- cubic LiScRhP (F-43m): DFT-HSE06 theoretical smallest direct gap 1.446 eV, hole mass (harmonic mean over directions) 0.276 m_e
- orthorhombic Ti2PtPd (Cmmm): DFT-PBEsol density of states within about 0.2 eV of the Fermi level 1.067 states/eV per atom, mean Fermi velocity 3.789 10⁵ m/s, shear modulus (Hill average) 77.63 GPa, Young's modulus (Hill average) 205.9 GPa, Drude plasma energy (mean over directions) 5.868 eV, resistivity times mean free path, ρλ (mean over directions) 6.536 10⁻¹⁶ Ω m²
- rhombohedral SbAsN6 (R3): DFT-PBEsol elastic Debye temperature 467.6 K
- tetragonal Li2InGaTe4 (I-42m): DFT-PBEsol (remark: without LO-TO splitting) highest zone-center phonon 337 cm⁻¹
- AgAlSnS4 (I-4), -0.8% biaxial strain in the (001) plane: B1WC theoretical band gap 2.73 eV
- orthorhombic Ta2SiC (Imm2), same cell size and shape as W2SiC: DFT-r2SCAN mean distance to the nearest neighbour 2.298 Å, mean distance from the Ta site to its 2 nearest neighbours 2.239 Å
- tetragonal AgAlSe2 (P-4m2), +0.75% equibiaxial strain in (001): DFT-r2SCAN strain normal to the (001) plane -0.899 %
- rhombohedral NbTa2C2 (R-3m): DFT-HSE06 volume 12.7 Å³ per atom
- Cs2LiRhBr6 (P-3m1): DFT-PBEsol (remark: doubtful) electron effective mass 1.20 electron masses
- tetragonal Mg6NiPtPd4 (I4/mmm), [001] axis strained uniaxially by -1.6%: DFT-r2SCAN mean transverse strain 0.687 %
- trigonal RaPbTeO6 (P312): DFT (LDA) (remark: doubtful) hole mass (harmonic mean over directions) 2.775 m_e
- monoclinic La2B2O4SeS (Cm): DFT-r2SCAN (remark: doubtful) electron effective mass 3.78 electron masses
- monoclinic Tl2ThSnS4 (P2/m): PET-MAD-S 1.6 (machine-learned potential) lowest optical phonon at the zone centre (negative if imaginary) 23.34 cm⁻¹
- tetragonal LiSr2AgO4 (P4/mmm): mBJ (remark: doubtful) electron effective mass 1.28 electron masses
- hexagonal AuSn (P-6m2): DFT-PBEsol (remark: without LO-TO splitting) highest zone-center phonon 118 cm⁻¹
- TaCu2In (Fm-3m): DFT-r2SCAN lowest optical phonon at the zone centre (negative if imaginary) 140.1 cm⁻¹
- Bi2Te3 (Cm): DFT (LDA) theoretical band gap 0.22 eV; vs expt.: Bi2Te3 (phase not stated): band gap 0.13 eV (single crystal, 298 K, indirect, from absorption edge shape, optical transmission)
- tetragonal Hf2GaPb3 (P-4m2), at a pressure of 3 GPa: DFT-r2SCAN volume 23.1 Å³ per atom
- monoclinic Ca5VO6 (C2/m), [010] axis strained uniaxially by +2%: AM05 (remark: not the ground state) largest spin moment on one atom 2.429 μB, energy relative to the unstrained cell 2.869 meV/atom, uniaxial stress, positive in tension 3.730 GPa
- rhombohedral HgAl4As4Se (R3m): PET-OMat-S (machine-learned potential) formation energy -0.43 eV per atom
- cubic V3P (Pm-3n): DFT-PBEsol bulk modulus 231 GPa
- hexagonal TaSi (P-6m2): DFT-HSE06 theoretical band gap 0.00 eV
- trigonal SrYZn2Si2 (P-3m1): HSE12s theoretical band gap 0.00 eV
- trigonal HfMo3Ga2C2 (P3m1): SevenNet-l3i5 (machine-learned potential) (remark: without LO-TO splitting) highest zone-center phonon 576 cm⁻¹